DFT results

Calculations on diffusion of interstitial Nb in SiTi [No. 62] (lattice constants b < c < a) with PBEsol on r2SCAN geometries (remark: not checked against measurements; a lower path may be missing) yield a migration barrier within the (100) plane of 1.53 eV, a barrier to long-range 3D migration of 1.57 eV, a solution energy at the highest saddle point, relative to bulk Nb of 6.66 eV and an interstitial migration energy E_m along a path that never takes a substitutional site of 0.85 eV.